DFT results

[HISS] (110) Sn2OFBr surface (Cmme), film thickness 10.3 Å: electron affinity = 2.78 eV
[r²SCAN+SOC] (10-11) BaSi2 surface (P6/mmm), film thickness 14.5 Å (remark: doubtful: the reference from which the result counts may be unsound): surface energy = 0.36 J/m²
[GGA-PBEsol] BeAg2SnSe4 (I-42m): density of states within about 0.4 eV of the Fermi level = 0.190 states/eV per atom, shear modulus (Hill average) = 18.23 GPa, Young's modulus (Hill average) = 49.61 GPa, elastic constant C11 = 69.55 GPa, elastic constant C12 = 51.33 GPa, elastic constant C13 = 52.16 GPa
[GGA-PBEsol] Mg2InCr3S8 (R-3m), Ni on the Cr site, 1 out of 6 (remark: not the ground state; doubtful: the moment doesn't fit the electron count, so bands are partly filled on this k-mesh): net spin moment of the cell = 15.78 μB, largest spin moment on one atom = 2.782 μB
[LDA] MoZr3O8 (C222): net moment = 0.16 μB per atom
[vdW-DF-cx] FeWO4Cl (P4/nmm) (remark: not the ground state): largest spin moment on one atom = 3.950 μB
[r²SCAN] (001) Au2Al surface (Pnma), film thickness 13.3 Å: density of states within about 0.2 eV of the Fermi level = 0.304 states/eV per atom
[HSE06] Ga3N2P (Cmc21), (010) surface, 8.8 Å film: calculated band gap = 2.51 eV
[GGA-PBEsol] Ti8Pb3SiN4 (R-3m): volume = 14.3 Å³ per atom
[GGA-PBEsol] CoAgCu4 (P4mm), (110) surface, 5.5 Å film: work function = 4.64 eV
[HSE12+SOC] SnPt3S4Se4 (Cm): calculated band gap = 0.95 eV
[SOGGA] (101) CrN surface (I4/m), film thickness 8.5 Å: net moment = 0.38 μB per atom
[GGA-PBEsol] Pb7S5Se2 (P-1), (010) surface, 8.5 Å film: calculated band gap = 0.51 eV
[r²SCAN] A15 V3Sb, Sn on the Sb site, 1 out of 8: density of states within about 0.4 eV of the Fermi level = 0.803 states/eV per atom
[HSE12s] BaNb7O9 (P4/mmm), Zr substituting for Nb (site 3 of 3), 1 in 14: density of states within about 0.4 eV of the Fermi level = 0.152 states/eV per atom
[GGA-PBEsol] CoAu5In4 (Cm), (010) surface, 8.8 Å film: net moment = 0.09 μB per atom